Simulation summary

r2SCAN gives the strontium beryllium germanide SrBeGe (space group #194) a formation energy of -0.45 eV per atom.
r2SCAN+rVV10 gives Rb2TlSbSe3 (space group #198) a formation energy of -0.89 eV per atom.